## AlNiRh2 (space group Fm-3m, No. 225), Au on the Ni site (Au_Ni), 1-in-8 replacement
r2SCAN results
substitution energy: 0.9 eV

## Co4Ge4V3W (space group Pm, No. 6)
r2SCAN results
density of states within about 0.4 eV of the Fermi level: 0.770 states/eV per atom
energy of mixing from VCoGe and WCoGe in the Pnma structure: -5.512 meV/atom

## Fe3Pd2Pt (space group Pmmm, No. 47)
PBEsol results
energy of formation: -0.1 eV/atom

## AsCd2IMg2Se2 (space group P1, No. 1)
r2SCAN results
theoretical band gap: 1.7 eV

## AuTiZn2 (1 1 0) surface (space group F-43m, No. 216), 4.4-Å-thick slab
BEEF-vdW results
remark: doubtful: it includes the strain energy of another functional's geometry
surface energy: 1.0 J/m2

## Bi4SeY5 (1 1 0) surface (space group I4/m, No. 87), 20.6-Å-thick slab
r2SCAN results
surface energy: 0.8 J/m2

## Cu2La2O5 (space group Pbam, No. 55)
r2SCAN results
density of states within about 0.4 eV of the Fermi level: 0.238 states/eV per atom

## Ag2Cu2TeO6, (010) film, about 9 Å thick (on the ordered crystal's own axes), with Cr for the outermost Cu
HSE06 results
largest spin moment on one atom: 2.440 μB

## MnZnFe4O8 (space group F-43m), neutral F interstitial, 28-atom cell, from the pure elements
optPBE-vdW results
remark: doubtful: it includes the strain energy of another functional's geometry
defect formation energy: -0.2 eV

## Ca3SrZn2 (space group P4mm, No. 99), neutral vacancy on the Sr sublattice (V_Sr), 24-site supercell
HSE03 results
density of states within about 0.4 eV of the Fermi level: 0.778 states/eV per atom

## Mg3Zr4 (space group P6_3/m, No. 176)
EAM (force field) results
volume: 22 Å³/atom

## GaAlBN3 (space group P21), neutral Al vacancy, 36-atom cell, from the pure elements
MS1 results
remark: doubtful: it includes the strain energy of another functional's geometry
defect formation energy: 7.3 eV